Simulation summary

Q: What does r2SCAN+rVV10 give for F-43m TiPtGe(110) on I-42d CuGaS2(110)?
A: The work of separation is 1.77 J m-2, the shortest film–substrate distance is 2.38 Å and the interface dipole is -0.735 eV.

Q: What does hybrid DFT (HSE06) give for BeSe [P63/mmc]?
A: The hole Fermi surface complexity factor (HSE06) is 4.3, the HSE06 hole effective mass along the lightest direction is 0.16 m0, the mh* in the heaviest direction (HSE06) is 2.68 m0, the min[E_VB1(k) − E_VB2(k)] for the top two valence bands near the VBM (HSE06) is 0.35 eV, the assured hole complexity factor calculated with the HSE06 hybrid functional is 4.3 and the assured DOS mass md* for holes from HSE06 is 1.14 m0.

Q: What does r2SCAN+rVV10 with HSE06 band edges give for CaCl2(110) [Pnnm] on top of Ta2O5(100) [C2/c]?
A: The barrier height for holes going from the film to the substrate is 1.32 eV and the barrier height for electrons going from the substrate to the film is 3.68 eV.

Task: estimate the r2SCAN+rVV10 with HSE06 band edges result for Rb2PtS2(001) [Immm] on top of La3TaO7(001) [Cmcm].
Answer: barrier height for holes going from the film to the substrate 2.00 eV and barrier height for electrons going from the substrate to the film -0.523 eV

Task: estimate the r2SCAN+rVV10 with HSE06 band edges result for NbPd3(001) [I4/mmm]/Si3Ge(110) [P-4m2] [diamond structure (100)] (remark: this method failed a lab check: a barrier's change between two metals on one substrate).
Answer: n-type Schottky barrier height 0.511 eV and p-type Schottky barrier height 0.314 eV

Task: estimate the r2SCAN+rVV10 with HSE06 band edges result for LaNi2(100) [Fd-3m]/Cu2ZnGeS4(001) [I-42m] (remark: this method failed a lab check: a barrier's change between two metals on one substrate).
Answer: n-type Schottky barrier height 1.02 eV and p-type Schottky barrier height 0.646 eV

Task: estimate the r2SCAN with HSE06 band edges result for LaZn on amorphous Al2O3 (remark: a learned potential made the glass; doubtful).
Answer: p-type Schottky barrier height 4.98 eV

Task: estimate the r2SCAN+rVV10 with HSE06 band edges result for Ti(10-11) [P63/mmc]/InS(101) [Pnnm] (remark: this method failed a lab check: a barrier's change between two metals on one substrate).
Answer: n-type Schottky barrier height 0.735 eV and p-type Schottky barrier height 1.15 eV

Task: estimate the r2SCAN+rVV10 result for a LaAsTe(100) [Pnma]/MoTe2(0001) [P63/mmc] junction.
Answer: work of separation 0.502 J m-2, shortest film–substrate distance 3.22 Å and interface dipole -1.76 eV

Q: What does r2SCAN+rVV10 give for a CaNb2O6(100) [Pbcn]/Ge2ON2(100) [Cmc21] junction?
A: The work of separation is 0.775 J m-2, the shortest film–substrate distance is 2.24 Å and the interface dipole is -3.86 eV.

Task: estimate the r2SCAN+rVV10 with HSE06 band edges result for RbMnF3(100) [Pm-3m] on top of BN(100) [F-43m].
Answer: barrier height for holes going from the film to the substrate -1.28 eV and barrier height for electrons going from the substrate to the film -1.59 eV

Task: estimate the r2SCAN+rVV10 result for a Cu2CdSiTe4(001) [I-42m]/Si(100) [Fd-3m] junction.
Answer: shortest film–substrate distance 2.29 Å and interface dipole 0.0504 eV

Q: What does r2SCAN+rVV10 with HSE06 band edges give for Sc3InN(100) [Pm-3m]/Ba3SiO5(001) [I4/mcm] (remark: this method failed a lab check: a barrier's change between two metals on one substrate)?
A: The n-type Schottky barrier height is 2.08 eV and the p-type Schottky barrier height is 2.86 eV.

Q: What does r2SCAN+rVV10 give for Pm-3m NiAl(110) on P4/nmm BiOBr(001) (remark: this method failed a lab check: work of separation)?
A: The work of separation is 0.270 J m-2.

Q: What does r2SCAN+rVV10 give for a K2O(111) [Fm-3m]/GaAs(110) [F-43m] junction?
A: The work of separation is 0.283 J m-2, the shortest film–substrate distance is 3.31 Å and the interface dipole is -1.81 eV.

Task: estimate the r2SCAN+rVV10 result for a CuAl2(101) [I4/mcm]/Al2O3(100) [C2/m] junction (remark: this method failed a lab check: work of separation).
Answer: work of separation 0.351 J m-2

Q: What does r2SCAN+D4 give for rhombohedral YBiTe3 [R3m]?
A: The mean atomic volume is 35 Å3/atom.

Q: What does r2SCAN+rVV10 with HSE06 band edges give for ScGe2(010) [Cmcm]/Zn2SnO4(001) [Imma] [spinel (100)] (remark: this method failed a lab check: a barrier's change between two metals on one substrate)?
A: The n-type Schottky barrier height is -0.170 eV and the p-type Schottky barrier height is 2.99 eV.

Q: What does r2SCAN+rVV10 give for a TaC(100) [Fm-3m]/NiS(11-20) [R3m] junction?
A: The work of separation is 1.89 J m-2, the shortest film–substrate distance is 1.89 Å and the Φ(film) − Φ(substrate) is -1.96 eV.

Q: What does r2SCAN+rVV10 give for a Li(110) [Im-3m]/Ni3Sn4(20-1) [C2/m] junction, lattice match 2?
A: The work of separation is 1.91 J m-2, the shortest film–substrate distance is 2.38 Å and the Φ(film) − Φ(substrate) is -1.16 eV.

Q: What does r2SCAN+rVV10 give for R-3m BaGeF6(10-10) on Fm-3m PbTe(100)?
A: The work of separation is 0.219 J m-2, the shortest film–substrate distance is 2.95 Å and the interface dipole is -0.00696 eV.

Q: What does r2SCAN+rVV10 give for an Ag(111) [Fm-3m]/Hf2Te(001) [C2/m] junction?
A: The work of separation is 1.35 J m-2, the shortest film–substrate distance is 2.87 Å and the Φ(film) − Φ(substrate) is 1.10 eV.

Task: estimate the r2SCAN+rVV10 result for a Na(110) [Im-3m]/ZrTe(10-10) [P-6m2] junction.
Answer: work of separation 0.710 J m-2, shortest film–substrate distance 3.04 Å and Φ(film) − Φ(substrate) -1.64 eV

Task: estimate the r2SCAN+rVV10 result for an Ac2O3(0001) [P-3m1]/Ge(111) [Fd-3m] junction.
Answer: work of separation 0.539 J m-2, shortest film–substrate distance 3.30 Å and interface dipole -0.251 eV